DFT results

| Formula | Space group | System | Method | Workfunction [eV] |
|---|---|---|---|---|
| Rh5Si3 | Pbam, #55 | (100) facet | DFT-PBEsol | 4.64 |
| NaC6 | R-3m, #166 | (0001) facet | DFT-r2SCAN | 2.91 |
| Ni2B | I4/mcm, #140 | (111) facet, nonmagnetic calculation | DFT-r2SCAN | 4.95 |
| SnSb2 | Cmmm, #65 | (310) facet | r2SCAN+rVV10 | 4.24 |
| FeLiSi2 | Fm-3m, #225 | (111) facet, nonmagnetic calculation | DFT-r2SCAN | 3.33 |
| Mo3Ti4Hf | R-3m, #166 | (10-17) facet | DFT-r2SCAN | 3.67 |
| CdPd4Si3 | Pmn2_1, #31 | (210) facet | DFT-r2SCAN | 4.29 |
| Sr7LaPt2 | C2/m | (001) surface | DFT-r2SCAN | 2.64 |
| AuSbTe | C2/m, #12 | (31-2) facet | r2SCAN+rVV10 | 4.85 |
| Mn2Co7Ge3 | I4/mmm | (100) surface | DFT-r2SCAN | 4.60 |
| VW | Cmmm | (111) surface | DFT-PBEsol | 4.42 |
| Al3IrHf2 | P6_3/mmc, #194 | (10-10) facet | DFT-r2SCAN | 3.81 |